Computed values

We ran r2SCAN on inverse Heusler Fe₂RhGe and found that its formation energy is -0.22 eV/atom.

When YTiIr (space group P4/nmm) is calculated with PBE, the formation energy is -0.71 eV/atom.

When GdYbO₂F (space group P3̄m1) is calculated with r2SCAN, the formation energy is -3.65 eV/atom.

We ran r2SCAN+rVV10 on LuYAg2Se4 (space group Imma) and found that its formation energy is -1.36 eV/atom.

When Sc2Zr6In (space group P3m1) is calculated with r2SCAN, the formation energy is -0.09 eV/atom.

Experiment gives LuH2 (Fm-3m) a formation enthalpy of -49.5 kcal/mol, or -0.716 eV/atom (from dissociation pressures). When fluorite-type LuH₂ (space group Fm3̄m) is calculated with PBE, the formation energy is -0.66 eV/atom.

We ran r2SCAN on CsCdP (space group P6₃/mmc) and found that its formation energy is -0.46 eV/atom.

We ran r2SCAN on Li₂PbF₆ (space group Fddd) and found that its formation energy is -2.58 eV/atom.

When Li₂BeO₂ (space group I4̄2d) is calculated with r2SCAN, the formation energy is -2.31 eV/atom.

When VOF (space group Pmn21) is calculated with r2SCAN+rVV10, the formation energy is -3.01 eV/atom.

We ran r2SCAN on ZrMnP (space group Pnma) and found that its formation energy is -1.10 eV/atom.

When Lu₂Ni₂In (space group Cmmm) is calculated with r2SCAN, the formation energy is -0.55 eV/atom.